wurtzite AlN alloyed with Ca and Zr at 16.7% and 16.7% of the cation sites, respectively, (0001)-oriented film at -1% biaxial strain, single Al$_{32}$Ca$_{8}$Zr$_{8}$N$_{48}$ special quasirandom structure by r2SCAN+rVV10 (remark: not checked against measurements) → longitudinal sound velocity v$_{33}$^D 8.39 km s⁻¹
wurtzite AlN with O on 6.25% of the anion sites and compensating vacancies on 2.08% of the cation sites, (0001) film at +2% biaxial strain, Al47N45O3 cell by DFT-r2SCAN (remark: not checked against measurements) → longitudinal sound velocity v$_{33}$^D 10.48 km s⁻¹
wurtzite GaN with 50% Sc on the cation sublattice, (0001)-oriented film at -3% biaxial strain, single Ga$_{24}$Sc$_{24}$N$_{48}$ special quasirandom structure by DFT (LDA) (remark: not checked against measurements) → longitudinal sound velocity v$_{33}$^D 7.05 km s⁻¹
wurtzite AlN with 33.3% Y on the cation sublattice, (0001)-oriented film at -2% biaxial strain, single Al$_{32}$Y$_{16}$N$_{48}$ special quasirandom structure by DFT-PBEsol (remark: not checked against measurements) → longitudinal sound velocity v$_{33}$^D 7.97 km s⁻¹
wurtzite AlN alloyed with Ca and Si at 8.33% and 8.33% of the cation sites, respectively, zero stress, one Al$_{40}$Ca$_{4}$Si$_{4}$N$_{48}$ special quasirandom structure (SQS) by DFT-r2SCAN → longitudinal sound velocity v$_{33}$^D 10.48 km s⁻¹
wurtzite GaN alloyed with Zn and Nb at 4.17% and 2.08% of the cation sites, respectively, zero stress, one Ga$_{45}$Zn$_{2}$NbN$_{48}$ special quasirandom structure (SQS) by DFT-PBEsol (remark: not checked against measurements) → longitudinal sound velocity v$_{33}$^D 7.78 km s⁻¹
wurtzite GaN with Ca on 8.33% of the cation sites and Sn on 8.33% of the cation sites, stress-free, one quasi-random Ga40Ca4Sn4N48 cell by DFT-PBEsol (remark: not checked against measurements) → longitudinal sound velocity v$_{33}$^D 7.26 km s⁻¹
wurtzite AlN with 50% Er on the cation sublattice, zero stress, one Al$_{24}$Er$_{24}$N$_{48}$ special quasirandom structure (SQS) by DFT (LDA) → longitudinal sound velocity v$_{33}$^D 5.68 km s⁻¹